{"formula": "PtMg3N", "sg": "Pm-3m, cubic", "xc": "r2SCAN", "nearest neighbours (Mg–N) [Å]": 2.08, "nearest neighbours (Mg–Pt) [Å]": 2.95}
{"formula": "MnO2F4", "sg": "P-1, triclinic", "xc": "r²SCAN+rVV10", "computed whole band gap of the insulating spin [eV]": 3.57}